Computed values

| Formula | Space group | Case | Method | Remark | Result |
|---|---|---|---|---|---|
| WSiC2 | P3m1 | Ga substituting for Si (site 2 of 2), 1 in 8 | GGA-PBE | - | density of states within about 0.4 eV of the Fermi level 0.347 states/eV per atom |
| trigonal HfMoC | P3m1 | Mn_Hf center, 1 out of 9 | RPBE | - | density of states within about 0.4 eV of the Fermi level 0.556 states/eV per atom; spin polarisation near the Fermi level 1.52 %; net spin moment of the cell 1.632 μB; largest spin moment on one atom 2.324 μB |
| trigonal Ti3SnS8 | P-3m1 | - | DFT-LDA | - | density of states within about 0.4 eV of the Fermi level 0.225 states/eV per atom |
| rhombohedral Ti2CN | R-3m | W_Ti center (next to 6 N), 25% W-doped | WC | - | density of states within about 0.4 eV of the Fermi level 0.341 states/eV per atom |
| tetragonal PtCd2Zn | P4/mmm | - | revPBE | - | density of states within about 0.4 eV of the Fermi level 0.346 states/eV per atom |
| tetragonal ThAl4C4 | I4/m | - | r2SCAN+SOC | - | density of states within about 0.4 eV of the Fermi level 0.065 states/eV per atom |
| monoclinic Hf2CN | P2/m | V_Hf⁰ center (site 4 of 4), supercell size: 24 atoms | GGA-PBEsol | - | density of states within about 0.4 eV of the Fermi level 0.184 states/eV per atom |
| C15 NaAu2 | - | - | GGA-PBEsol | doubtful: the k-mesh, or the interpolation on it, may be too coarse | density of states within about 0.4 eV of the Fermi level 0.257 states/eV per atom |
| tetragonal TaNb2Co3 | P4/mmm | W_Nb center, 1 out of 8 | GGA-PBEsol | - | density of states within about 0.4 eV of the Fermi level 1.171 states/eV per atom; spin polarisation near the Fermi level -12.15 %; net spin moment of the cell 20.27 μB; largest spin moment on one atom 1.408 μB |
| monoclinic ordered ZrAs1.25P0.75 | Pm | - | DFT-LDA | - | density of states within about 0.4 eV of the Fermi level 0.187 states/eV per atom |
| trigonal MoReSn2S8 | P3m1 | V_S⁰ center (site 2 of 8), supercell size: 36 atoms | PBE+D3(BJ) | - | density of states within about 0.4 eV of the Fermi level 0.325 states/eV per atom |
| Th2Ga | I4/mcm | neutral Ga vacancy, 24-atom cell | GGA-PBEsol | - | density of states within about 0.4 eV of the Fermi level 1.089 states/eV per atom |
| Ti2VPt | Fm-3m | neutral Pt vacancy, 32-atom cell | RPBE | - | density of states within about 0.4 eV of the Fermi level 0.959 states/eV per atom; spin polarisation near the Fermi level -44.39 %; net spin moment of the cell 10.32 μB; largest spin moment on one atom 1.728 μB |
| rhombohedral Nb4C3 | R-3m | V_C⁰ center (site 2 of 2), supercell size: 28 atoms | GGA-PBEsol | - | density of states within about 0.4 eV of the Fermi level 0.450 states/eV per atom |
| monoclinic MgAl | P2/m | Li_Mg center (13-fold site), 5.56% Li-doped | r2SCAN meta-GGA | - | density of states within about 0.4 eV of the Fermi level 0.387 states/eV per atom |
| orthorhombic ordered W0.5Mo0.5N | Pmc21 | - | GGA-PBE | - | density of states within about 0.4 eV of the Fermi level 0.409 states/eV per atom |